Relaxed structures from a DFT study of an O vacancy near the interface of SiO2 on the polar faces of GaN

They can include metastable forms and reference structures, such as a clean host or a free molecule. Learned potentials proposed many of the starting structures, and made any amorphous part.

A reaction's end (Ga79H7N75O72Si33, net moment 1 μB), relaxed in HSE06 under constraints:
266
Lattice="11.4786 0 0 -0.4415 11.4701 0 0.483 -0.349 25.1699" pbc="T T T"
N 2.286 8.856 0.438
N 8.444 7.214 0.507
N 4.577 11.122 0.598
N 9.366 4.192 0.693
N 6.234 4.888 0.741
N 3.21 5.739 0.707
N 0.104 6.486 0.714
N 5.397 8.021 0.681
N 1.872 0.467 0.844
N 0.994 3.475 0.846
N 10.692 9.571 0.821
N 7.702 10.362 0.841
N 10.296 1.198 0.903
N 7.18 1.933 0.894
N 4.093 2.727 0.961
Ga 4.058 9.355 1.219
Ga 7.999 5.441 1.266
Ga 1.866 7.064 1.266
Ga 10.24 7.743 1.255
Ga 7.182 8.556 1.325
Ga 1.009 10.096 1.32
Ga 6.74 0.122 1.387
Ga 3.701 0.89 1.354
Ga 8.959 2.441 1.435
Ga 2.747 4.001 1.433
Ga 11.107 4.745 1.363
Ga 4.982 6.21 1.367
Ga 0.547 1.711 1.499
Ga 5.862 3.193 1.523
Ga 9.437 10.897 1.491
N 8.04 5.498 3.248
N 1.88 7.046 3.239
N 10.232 7.777 3.236
N 4.073 9.319 3.208
N 6.733 0.123 3.337
N 3.659 0.892 3.324
N 11.127 4.726 3.313
N 4.968 6.258 3.301
N 7.172 8.538 3.269
N 1.002 10.072 3.272
N 0.564 1.68 3.414
N 8.932 2.442 3.381
N 5.848 3.195 3.431
N 2.748 3.98 3.361
N 9.398 10.848 3.408
Ga 3.199 5.772 3.944
Ga 0.102 6.524 3.901
Ga 8.487 7.263 3.932
Ga 5.396 8.05 3.915
Ga 2.33 8.815 3.92
Ga 10.722 9.542 3.94
Ga 1.893 0.378 3.961
Ga 10.268 1.172 4.018
Ga 7.17 1.903 4.004
Ga 4.064 2.681 3.998
Ga 0.981 3.477 3.992
Ga 9.355 4.244 3.959
Ga 6.296 5 3.976
Ga 7.616 10.316 3.965
Ga 4.524 11.081 3.953
N 1.875 0.375 5.908
N 7.153 1.913 5.935
N 4.058 2.688 5.943
N 0.978 3.459 5.918
N 9.352 4.242 5.905
N 6.284 4.999 5.917
N 3.211 5.758 5.883
N 0.108 6.518 5.867
N 8.484 7.272 5.889
N 5.407 8.043 5.875
N 2.331 8.819 5.87
N 10.726 9.55 5.887
N 7.615 10.317 5.912
N 4.525 11.084 5.906
N 10.264 1.159 5.958
Ga 3.634 0.883 6.548
Ga 0.574 1.668 6.55
Ga 8.918 2.449 6.528
Ga 5.838 3.214 6.548
Ga 2.732 3.991 6.547
Ga 11.128 4.728 6.524
Ga 1.89 7.034 6.499
Ga 10.25 7.783 6.527
Ga 9.393 10.812 6.533
Ga 6.734 0.122 6.556
Ga 8.032 5.505 6.583
Ga 4.965 6.271 6.569
Ga 7.163 8.541 6.564
Ga 4.093 9.301 6.556
Ga 0.999 10.067 6.558
N 1.913 7.035 8.421
N 6.744 0.126 8.503
N 3.624 0.883 8.497
N 0.58 1.66 8.503
N 8.899 2.448 8.452
N 5.824 3.221 8.494
N 2.699 3.997 8.485
N 11.121 4.706 8.465
N 8.012 5.498 8.543
N 4.969 6.267 8.524
N 10.242 7.782 8.477
N 7.171 8.546 8.522
N 4.108 9.297 8.501
N 0.998 10.068 8.522
N 9.414 10.799 8.479
Ga 10.243 1.163 8.993
Ga 4.031 2.714 9.043
Ga 0.147 6.513 8.989
Ga 7.14 1.932 9.113
Ga 9.351 4.214 9.119
Ga 7.648 10.329 9.146
Ga 4.528 11.082 9.121
Ga 1.874 0.37 9.177
Ga 0.957 3.449 9.169
Ga 6.241 4.983 9.231
Ga 3.199 5.763 9.165
Ga 8.484 7.275 9.181
Ga 5.419 8.034 9.229
Ga 2.342 8.788 9.152
Ga 10.732 9.529 9.178
N 10.207 1.175 10.871
N 3.963 2.739 10.937
N 0.205 6.506 10.856
N 7.112 1.947 11.06
N 9.338 4.2 11.059
N 3.213 5.743 11.091
N 2.362 8.784 11.064
N 7.713 10.363 11.098
N 4.525 11.128 11.065
N 1.883 0.372 11.233
N 0.879 3.415 11.192
N 6.2 4.943 11.247
N 8.497 7.256 11.161
N 5.468 8.035 11.195
N 10.762 9.477 11.216
Ga 3.7 0.983 11.566
Ga 8.9 2.407 11.638
Ga 11.088 4.833 11.588
Ga 10.332 7.592 11.629
Ga 9.516 10.896 11.633
Ga 6.749 0.148 11.658
Ga 0.414 1.56 11.663
Ga 5.704 3.108 11.699
Ga 2.697 3.986 11.776
Ga 8.001 5.442 11.763
Ga 1.891 7.007 11.752
Ga 7.229 8.6 11.831
Ga 4.902 6.287 11.929
Ga 4.098 9.329 11.851
Ga 1.085 9.987 11.866
O 10.633 6.025 13.055
O 10.961 0.345 13.155
O 4.936 2.135 13.219
H 2.688 3.91 13.309
H 1.69 6.914 13.273
O 6.677 -0.095 13.439
O 8.966 2.03 13.418
O 8.18 5.332 13.564
O 7.427 8.972 13.634
O 1.338 9.717 13.665
O 4.766 6.404 13.778
Si 9.851 0.962 14.219
Si 9.604 5.595 14.238
Si 7.134 10.393 14.312
O 8.519 11.159 14.742
Si 4.966 2.518 14.78
O 6.092 3.67 14.942
Si 2.29 9.457 14.909
H 3.301 10.59 14.862
O 10.123 4.282 15.01
O 3.155 8.108 15.009
Si 3.934 6.688 15.12
O 2.813 5.513 15.335
O 9.628 6.85 15.274
O 10.599 1.702 15.45
O 3.529 2.948 15.361
O 5.39 1.221 15.716
O 0.984 3.522 15.693
O 6.163 10.242 15.679
Si 10.896 3.221 15.937
Si 2.488 4.054 15.936
O 7.407 5.844 16.081
Si 6.809 4.33 16.229
Si 5.059 11.214 16.211
O 1.517 9.636 16.308
O 4.812 6.776 16.531
Si 8.551 6.96 16.455
O 8.2 8.537 16.684
O 7.909 3.278 16.76
O 10.485 9.923 16.891
O 5.654 4.454 17.361
O 10.371 3.341 17.486
O 2.629 4.136 17.522
Si 0.482 9.63 17.523
Si 9.012 9.672 17.519
O 4.334 10.83 17.55
O 8.064 10.98 17.726
Si 5.287 5.956 17.867
O 9.143 6.498 17.887
Si 8.854 3.216 18.082
O 0.521 8.2 18.302
O 0.918 10.824 18.544
O 6.619 6.457 18.698
O 8.612 1.835 18.877
Si 2.758 4.895 18.92
O 4.07 5.852 18.918
O 9.372 9.23 19.037
Si 4.907 -0.15 19.135
Si 8.043 0.344 19.058
O 8.388 4.388 19.106
Si 8.153 5.996 19.072
O 6.443 0.322 19.203
O 1.468 5.831 19.198
O 3.995 1.165 19.308
Si 0.987 7.322 19.591
O 2.922 3.683 19.957
O 4.051 10.042 20.036
Si 1.208 -0.109 20.071
O 2.258 8.081 20.233
O 1.646 1.434 20.277
Si 3.122 2.131 20.306
Si 9.455 10.117 20.395
O 8.173 11.097 20.39
O 8.605 6.65 20.465
O 10.715 11.117 20.5
O 11.233 7.145 20.644
Si 2.868 9.383 20.966
O 1.716 10.509 21.052
Si 9.78 7.371 21.313
O 9.513 8.96 21.495
O 3.956 2.207 21.676
O 5.347 0.055 22.334
O 3.235 8.929 22.476
Si 4.821 1.484 22.817
O 9.654 6.761 22.827
O 5.718 8.96 23.399
O 4.925 4.498 23.486
O 11.05 4.6 23.534
O 2.329 5.043 23.55
O 1.129 7.639 23.506
O 9.783 2.24 23.604
O 6.025 2.253 23.579
O 8.357 4.417 23.626
O 1.108 1.174 23.726
O 6.966 6.571 23.65
O 7.774 -0.25 23.801
O 4.264 6.921 23.803
O 8.308 8.64 23.823
Si 2.285 8.694 23.798
Ga 5.589 10.698 23.784
O 9.891 10.66 23.826
O 3.683 1.028 23.941
Ga 0.765 5.89 23.932
Si 8.517 7.056 23.944
O 1.64 10.194 23.87
Si 9.784 3.775 24.042
Ga 6.597 4.018 23.968
Ga 10.842 0.898 24.106
Si 3.774 5.389 24.085
Si 5.727 7.564 24.086
Si 8.43 10.171 24.248
Si 2.299 0.272 24.261
H 7.634 1.55 25.041
H 1.486 3.07 24.995
H 11.12 9.344 24.977
H 4.66 2.398 25.118

A reaction's end (Ga79H7N75O72Si33, net moment 1 μB), relaxed in HSE06:
266
Lattice="11.4786 0 0 -0.4415 11.4701 0 0.483 -0.349 25.1699" pbc="T T T"
N 2.3 8.873 0.439
N 8.459 7.23 0.511
N 4.595 11.141 0.602
N 9.382 4.208 0.699
N 6.249 4.905 0.74
N 3.224 5.757 0.713
N 0.118 6.502 0.723
N 5.413 8.04 0.685
N 1.891 0.486 0.849
N 10.71 9.59 0.826
N 7.721 10.38 0.844
N 10.314 1.213 0.906
N 7.199 1.951 0.895
N 1.011 3.493 0.851
N 4.113 2.746 0.963
Ga 4.074 9.375 1.217
Ga 8.015 5.457 1.267
Ga 1.881 7.084 1.267
Ga 10.256 7.762 1.258
Ga 7.2 8.574 1.327
Ga 1.027 10.116 1.323
Ga 6.76 0.141 1.387
Ga 3.721 0.909 1.355
Ga 8.978 2.457 1.438
Ga 2.766 4.019 1.436
Ga 11.122 4.762 1.369
Ga 5 6.228 1.367
Ga 0.564 1.729 1.501
Ga 5.882 3.212 1.523
Ga 9.455 10.915 1.495
N 1.901 7.072 3.24
N 10.254 7.802 3.241
N 4.095 9.343 3.208
N 6.758 0.147 3.34
N 3.682 0.916 3.326
N 11.149 4.749 3.322
N 8.063 5.521 3.251
N 4.992 6.282 3.302
N 7.196 8.562 3.273
N 1.024 10.097 3.277
N 0.586 1.704 3.417
N 8.957 2.463 3.385
N 5.876 3.217 3.432
N 2.771 4.004 3.365
N 9.421 10.872 3.414
Ga 3.222 5.8 3.94
Ga 0.124 6.551 3.9
Ga 8.51 7.286 3.936
Ga 5.419 8.075 3.914
Ga 2.353 8.841 3.921
Ga 10.744 9.567 3.946
Ga 1.916 0.403 3.963
Ga 10.292 1.195 4.024
Ga 7.197 1.925 4.009
Ga 4.092 2.705 3.994
Ga 1.004 3.5 3.996
Ga 9.376 4.264 3.964
Ga 6.32 5.024 3.977
Ga 7.64 10.34 3.971
Ga 4.55 11.104 3.952
N 1.903 0.407 5.913
N 7.189 1.938 5.941
N 4.093 2.718 5.938
N 1.006 3.488 5.926
N 9.376 4.264 5.912
N 6.314 5.028 5.92
N 3.239 5.795 5.879
N 0.135 6.551 5.867
N 8.512 7.298 5.895
N 5.437 8.074 5.875
N 2.359 8.851 5.872
N 10.753 9.582 5.895
N 7.646 10.345 5.92
N 4.558 11.112 5.904
N 10.295 1.186 5.968
Ga 3.669 0.914 6.537
Ga 8.951 2.47 6.545
Ga 5.874 3.241 6.547
Ga 2.77 4.025 6.529
Ga 11.151 4.764 6.516
Ga 1.916 7.067 6.499
Ga 10.277 7.815 6.531
Ga 9.422 10.844 6.547
Ga 6.764 0.149 6.563
Ga 0.601 1.695 6.561
Ga 8.062 5.532 6.589
Ga 4.995 6.303 6.566
Ga 7.192 8.569 6.568
Ga 4.123 9.332 6.557
Ga 1.028 10.098 6.558
N 1.939 7.074 8.423
N 6.779 0.155 8.508
N 3.669 0.922 8.48
N 0.616 1.698 8.529
N 8.943 2.463 8.476
N 5.869 3.25 8.493
N 2.75 4.044 8.463
N 11.143 4.753 8.455
N 5.004 6.303 8.521
N 10.27 7.823 8.483
N 7.203 8.576 8.525
N 4.141 9.331 8.502
N 1.034 10.108 8.524
N 9.448 10.836 8.498
N 8.049 5.525 8.553
Ga 10.278 1.183 9.042
Ga 4.071 2.75 9.029
Ga 0.172 6.555 8.993
Ga 7.176 1.956 9.128
Ga 1.005 3.523 9.113
Ga 9.385 4.234 9.131
Ga 4.56 11.12 9.128
Ga 1.94 0.403 9.163
Ga 6.273 5.015 9.226
Ga 3.234 5.81 9.156
Ga 8.514 7.307 9.185
Ga 5.452 8.069 9.233
Ga 2.376 8.828 9.153
Ga 10.768 9.569 9.19
Ga 7.679 10.356 9.161
N 4.005 2.794 10.913
N 0.226 6.544 10.865
N 10.289 1.189 10.952
N 7.151 1.967 11.078
N 0.947 3.517 11.12
N 9.375 4.201 11.073
N 3.242 5.81 11.084
N 2.391 8.84 11.068
N 7.744 10.386 11.102
N 4.552 11.169 11.057
N 1.954 0.435 11.243
N 6.227 4.978 11.243
N 8.527 7.285 11.171
N 5.496 8.069 11.2
N 10.814 9.507 11.213
Ga 0.544 1.691 11.45
Ga 11.114 4.871 11.59
Ga 10.358 7.639 11.616
Ga 6.782 0.16 11.677
Ga 3.787 1.056 11.651
Ga 8.942 2.41 11.7
Ga 5.741 3.139 11.676
Ga 2.754 4.049 11.747
Ga 1.913 7.063 11.743
Ga 9.53 10.886 11.72
Ga 8.034 5.463 11.751
Ga 4.931 6.326 11.93
Ga 7.252 8.633 11.854
Ga 4.136 9.379 11.853
Ga 1.123 10.054 11.854
O 10.664 5.979 13.086
O 4.846 2.056 13.171
O 10.684 -0.037 13.341
H 2.705 3.955 13.277
H 1.68 7.018 13.266
O 6.574 -0.158 13.429
O 8.901 1.915 13.443
O 8.182 5.298 13.543
O 7.406 8.978 13.656
O 1.561 9.909 13.668
O 4.737 6.389 13.782
Si 9.603 5.529 14.237
Si 9.694 0.812 14.311
Si 6.97 10.347 14.39
Si 4.877 2.399 14.761
O 6.03 3.536 14.922
O 10.067 4.186 14.989
Si 2.255 9.376 14.967
O 8.241 11.185 14.982
Si 3.911 6.62 15.133
O 3.133 8.066 15.057
H 3.456 10.519 15.151
O 3.446 2.905 15.298
O 2.76 5.471 15.319
O 9.602 6.764 15.293
O 10.55 1.605 15.449
O 5.904 10.097 15.64
O 5.201 1.081 15.662
O 0.921 3.467 15.679
Si 10.836 3.126 15.922
Si 2.424 4.002 15.912
O 7.355 5.738 16.055
Si 4.672 11.01 16.052
Si 6.751 4.221 16.202
O 1.45 9.622 16.308
Si 8.495 6.857 16.449
O 4.772 6.696 16.543
O 7.856 3.187 16.745
O 8.131 8.43 16.678
O 10.414 9.834 16.853
O 5.595 4.36 17.332
O 10.314 3.253 17.474
O 2.588 4.077 17.494
Si 0.396 9.591 17.53
Si 8.937 9.585 17.492
O 4.138 10.751 17.527
O 7.979 10.87 17.711
Si 5.246 5.854 17.871
O 9.09 6.394 17.879
Si 8.796 3.114 18.069
O 0.497 8.159 18.291
O 0.81 10.798 18.535
O 6.577 6.344 18.703
O 8.543 1.732 18.851
Si 2.696 4.824 18.902
O 4.027 5.754 18.92
Si 7.939 0.248 19.016
O 9.341 9.163 19.009
Si 4.803 -0.206 19.069
O 6.343 0.246 19.145
O 8.342 4.284 19.106
Si 8.114 5.891 19.073
O 1.414 5.776 19.155
O 3.912 1.124 19.282
Si 0.953 7.266 19.575
O 2.811 3.614 19.944
O 3.962 10.017 20.029
Si 1.116 -0.172 20.082
O 2.24 7.989 20.227
O 1.597 1.35 20.334
Si 3.064 2.071 20.306
Si 9.372 10.06 20.365
O 8.065 11.001 20.355
O 8.58 6.556 20.459
O 10.614 11.083 20.492
O 11.198 7.104 20.627
Si 2.807 9.321 20.947
O 1.591 10.38 21.032
Si 9.741 7.319 21.292
O 9.442 8.902 21.465
O 3.942 2.187 21.649
O 5.342 0.056 22.339
O 3.212 8.9 22.458
Si 4.823 1.494 22.8
O 9.641 6.746 22.822
O 5.719 8.976 23.403
O 6.034 2.267 23.549
O 4.928 4.507 23.493
O 11.062 4.612 23.541
O 1.108 7.665 23.532
O 9.795 2.25 23.614
O 8.366 4.422 23.634
O 2.336 5.069 23.556
O 1.122 1.191 23.734
O 6.973 6.583 23.656
O 7.789 -0.238 23.804
O 4.277 6.934 23.811
Si 2.285 8.706 23.798
O 8.319 8.651 23.832
Ga 5.603 10.716 23.782
O 9.908 10.667 23.826
O 3.693 1.064 23.945
Ga 0.769 5.908 23.939
Si 8.524 7.066 23.948
O 1.673 10.219 23.868
Si 9.796 3.786 24.047
Ga 6.604 4.025 23.962
Ga 10.856 0.907 24.106
Si 3.784 5.405 24.09
Si 5.738 7.58 24.09
Si 8.446 10.183 24.25
Si 2.318 0.295 24.265
H 7.657 1.568 25.041
H 1.501 3.089 25
H 11.137 9.361 24.982
H 4.673 2.415 25.119
